Computed values

* simulated GaSb: golden rule on k·p from HSE with spin-orbit coupling, exact exchange interpolated by composition radiative coefficient B 1.79 10⁻¹⁰ cm³/s
* AlIn3Sb4 system at a strain level of −1.4 percent: VASP (HSE06, coarse mesh) radiative coefficient B 1.52 10⁻¹⁰ cm³/s, log10 of the direct electron Auger coefficient Cn -28.51 cm⁶/s, log10 of the direct hole Auger coefficient Cp -28.78 cm⁶/s, height of the lowest X or L valley 0.296 eV
* GaInAs2 system at a strain level of +2 percent: VASP (HSE06, coarse mesh) radiative coefficient B 0.411 10⁻¹⁰ cm³/s, log10 of the direct hole Auger coefficient Cp -27.69 cm⁶/s, height of the lowest X or L valley 0.652 eV
* InAs system at a strain level of −2 percent: VASP (mBJ) radiative coefficient B 0.407 10⁻¹⁰ cm³/s, log10 of the direct electron Auger coefficient Cn -27.80 cm⁶/s, height of the lowest X or L valley 0.951 eV